Calculations on NaBaTeF [P4/nmm] with hybrid DFT (HSE06) yield a calculated E_gap of 3.46 eV.

With hybrid DFT (HSE06), we obtain for Ag2CoSiTe4 [I-42m] (+2.4% biaxial strain in the (001) plane) a calculated E_gap of 0.83 eV.